{"compound": "Cs2SeCl4Br2", "space_group": "I4/mmm", "method": "r2SCAN", "lowest optical phonon at the zone centre (negative if imaginary) [cm⁻¹]": 41.26, "mean electronic relative permittivity": 3.467, "long-wavelength refractive index (mean over directions)": 1.862, "birefringence (extraordinary less ordinary index)": 0.104}
{"compound": "Pd4 Ta3 V1", "space_group": "No. 107", "method": "r2SCAN", "volume [Å³ per atom]": 16}
{"compound": "ordered Cd0.6Zn0.4Te", "space_group": "No. 119", "method": "HSE06", "remark": "without LO-TO splitting", "highest zone-center phonon [cm⁻¹]": 185}
{"compound": "ordered Al0.75In0.25P0.25As0.25Sb0.5", "space_group": "No. 8", "method": "MACE-MPA-0 (machine-learned potential)", "bulk modulus [GPa]": 57}